Within PBE+D3(BJ), silver dithionate (space group P2_1/m, no. 11) is found to have a lattice constant a of 5.153 Å, a lattice parameter b of 6.633 Å, a lattice parameter c of 7.551 Å, a D_calc of 4.870 g/cm3, a mean NN distance of 1.694 Å and a ∠(a, c) of the conventional cell of 96.76 °.
Within PBE+U, GdNi4C (space group P6/mmm) is found to have a lattice constant a of 5.039 Å and a lattice parameter c of 6.757 Å.
A 2D slab of molybdenum sulfoselenide was studied in DFT (PBEsol), where its lattice constant a equals 3.202 Å, its mean NN distance equals 2.435 Å and its thickness d from the bottommost to the topmost atom equals 3.224 Å.
Cs2PbZnBr6 (space group P4/mmm) (at 1.5 GPa) was studied in DFT (PBE), where its lattice constant a equals 5.711 Å, its lattice parameter c equals 10.84 Å, its D_calc equals 4.782 g/cm3, its mean NN distance equals 2.917 Å and its mean bond length between the Zn site and its 6 nearest neighbours equals 2.718 Å.